| formula | symmetry | case | method | remark | result |
|---|---|---|---|---|---|
| trigonal Al5InPSb5 | P3m1, No. 156 | - | PET-OMat-S (machine-learned potential) | - | c44 23.41 GPa; νH 0.273; Vickers hardness HV from an empirical formula 3.964 GPa; polycrystalline longitudinal elastic wave velocity vl 4.486 km s⁻¹; transverse sound velocity vt of the polycrystalline aggregate 2.508 km s⁻¹; θD^el 269.0 K |
| tetragonal Al8W | I4/mmm, No. 139 | - | DFT-LDA | - | N(E) within ~0.2 eV of EF 0.492 states/eV per atom |
| rhombohedral C12H12CrO6 | R3, No. 146 | - | r2SCAN+rVV10 | doubtful: the result may have an error that comes from the set-up or the analysis | CBM effective mass 5.68 m0 |
| monoclinic W5Mo5Nb2 | P2/c, No. 13 | ε_biax = +1% in the (001) plane, all other strains zero | DFT (PBEsol) | - | calculated band gap 0.00 eV |